Calculated properties

According to r2SCAN+rVV10, anti-K2NiF4-type Ca₄As₂O has a bulk modulus of 64 GPa.